Task: estimate the r2SCAN result for ScBa2TaO6 (space group P4/mmm) (P4/mmm order with 67% unlike pairs) (remark: doubtful: it includes the strain energy of another functional's geometry).
Answer: energy relative to the Pmm2 ordering -38.14 meV/atom

Task: estimate the PBE result for In2PSb (space group P-4m2) (P-4m2 chemical order, 50% hetero-pairs).
Answer: energy relative to the Pmm2 ordering -0.036 meV/atom

Task: estimate the r²SCAN+rVV10 result for Mo2S3Se (space group Pmn21) (remark: doubtful: it includes the strain energy of another functional's geometry).
Answer: energy relative to the Pmm2 ordering -0.854 meV/atom